1. scandium aluminum antimonide (ScAlSb₂) (space group R3m, #160), (112̄0)-oriented surface, 8.9 Å thick film: SCAN (remark: doubtful: it includes the strain energy of another functional's geometry) E_surf 0.50 J/m^2
2. potassium iodide (KI) (space group Pm3̄m, #221), (110)-oriented surface, 9.2 Å thick film: DFT (PBE) E_surf 0.12 J/m^2; vs measured: KI (Fm-3m): surface energy 0.139 J/m² ((001) face, extrapolated to 0 K, cleavage or contact angle)
3. cristobalite-type boron arsenate(100) surface (space group I4̄, #82), 9.0 Å thick film: DFT (PBE) (remark: doubtful: it includes the strain energy of another functional's geometry) E_surf 1.37 J/m^2
4. zinc-blende indium nitride(110) surface, 7.1 Å thick film: DFT (r2SCAN) E_surf 1.51 J/m^2
5. CNZr₃(0001) surface (space group R3̄, #148), 5.3 Å thick film: DFT (PBEsol) E_surf 2.97 J/m^2
6. O₄SiSn(010) surface (space group Cmmm, #65), 9.6 Å thick film: CHGNet 0.3.0 (machine-learned potential) E_surf 1.04 J/m^2
7. lanthanum platinum aluminum silicide (La₂PtAlSi₂) (space group Imm2, #44), (100)-oriented surface, 6.4 Å thick film: MACE-MPA-0 (machine-learned potential) E_surf 1.18 J/m^2
8. wurtzite gallium nitride(101̄0) surface, 11.2 Å thick film: DFT (PBE) E_surf 1.56 J/m^2
9. C49 zirconium disilicide(001) surface, 11.0 Å thick film: DFT (PBEsol) E_surf 1.71 J/m^2
10. intermetallic BaZn₂Sn₂(100) surface (space group P4/nmm, #129), 7.1 Å thick film: PET-OMat-S (machine-learned potential) E_surf 0.50 J/m^2
11. In (space group Fm-3m), (001) surface, 9.6 Å film: PET-MAD-S 1.6 (machine-learned potential) E_surf 0.40 J/m^2; vs measured: In (I4/mmm): mean surface energy 0.63 J/m² (generally measured just below melting point)
12. hafnium titanium nitride (HfTi₃N₄) (space group C2/m, #12), (010)-oriented surface, 6.1 Å thick film: DFT (PBE) E_surf 2.71 J/m^2